Simulation summary

We ran PBEsol on a Se_S center (next to 2 As) in As2S5 [#43] (on 1 of 30 sublattice sites) and found that its lattice parameter along the a axis is 10.55 angstrom, its unit-cell edge length b is 22.52 angstrom, its c-axis lattice parameter is 6.458 angstrom, its avg. dopant–NN distance (2 neighbors) is 2.406 angstrom and its relative change in volume per atom is 0.716 %.

When the (001) surface of BaCdS2 [Pnma] (13.8 Å film) is calculated with LDA, the valence band maximum below the vacuum level is 5.78 eV.

We ran r²SCAN on a Si_Al center in Sc2GaAlN4 [#8] (on 1 of 4 sublattice sites) and found that its lattice parameter along the a axis is 11.32 angstrom, its unit-cell edge length b is 3.342 angstrom, its c-axis lattice parameter is 6.059 angstrom, its avg. dopant–NN distance (4 neighbors) is 1.776 angstrom and its relative change in volume per atom is -0.552 %.

We ran r²SCAN on the (110) surface of La4AgIn [P4/mmm] (8.3 Å film) and found that its ⟨dNN⟩ is 3.225 angstrom, its distance between the top and bottom atomic planes of the slab is 6.188 angstrom and its separation of the closest pair of atoms is 3.148 angstrom.